First-principles data

compound, space group, case, method, remark, result, measured
CaGe3S4, Pm, +2.4% biaxial strain in the (010) plane, r²SCAN+rVV10, doubtful: this method may have relaxed the cell to another structure than the given one, lowest optical phonon at the zone centre (negative if imaginary) 42.11 cm⁻¹, -
RuPt, #123, -, AM05, without LO-TO splitting, top optical phonon 213 cm-1, -
Ti2Sn2PtS10, #164, on the lattice of Zr2Sn2PtS10, r²SCAN+rVV10, without LO-TO splitting, top optical phonon 365 cm-1, -
In5BAs2Sb4, #156, -, DFT-r2SCAN, -, calculated band gap 0.00 eV, -
InAl2S3, #12, -, rVV10, -, lowest optical phonon at the zone centre (negative if imaginary) 56.65 cm⁻¹, -
RuRhAl, #63, on the lattice of RuCoAl, PBEsol+SOC, -, density of states within about 0.2 eV of the Fermi level 1.145 states/eV per atom, -
CGe5Si2, #25, -, DFT-PBEsol, -, density of states within about 0.2 eV of the Fermi level 0.075 states/eV per atom, -
MgZn5Te6, #156, -1.6% biaxial strain in the (10-10) plane, DFT-PBEsol, without LO-TO splitting, top optical phonon 296 cm-1, -
InGa2Al2As5, #119, -, PBEsol0, -, calculated band gap 2.13 eV, -
KHBr2, C2/c, -, DFT-PBEsol, -, calculated band gap 4.34 eV, -
Sc4Y3N7, #160, -, DFT-HSE06, -, calculated band gap 0.90 eV, -
ordered BeS0.5Se0.5, #122, -, PET-OMat-S (machine-learned potential), -, volume 15.9 Å³/atom, -
A15 Mo, -, -, PET-OMAD-S (machine-learned potential), -, shear modulus (Hill average) 89.19 GPa; Young's modulus (Hill average) 240.0 GPa; elastic constant C11 437.6 GPa; elastic constant C12 169.0 GPa; elastic constant C44 67.42 GPa; Poisson's ratio (Hill average) 0.345, "Mo (Im-3m): shear modulus = 125 GPa (polycrystal, 293 K); Mo (bcc, Im-3m): Young's modulus = 330 GPa (293 K), Poisson's ratio = 0.293 (298 K)"
SnNb2O6, C2/c, "-4.5% biaxial strain in the (001) plane, other dimensions held", DFT-PBEsol, -, static permittivity 48.5, -
Sr2WCO6, P-1, -, MACE-MPA-0 (machine-learned potential), without LO-TO splitting, top optical phonon 670 cm-1, -
Ba2PdCu, #160, -, TASK, -, density of states within about 0.2 eV of the Fermi level 0.736 states/eV per atom, -